Computed values

## Mo2VReS8 [P-6m2]
r2SCAN+rVV10 results
near-Fermi-level density of states (DOS, window half-width ≈ 0.4 eV): 0.254 states/eV per atom
spin polarization near the Fermi level: 15.06 %
largest on-site spin moment: 0.918 Bohr magnetons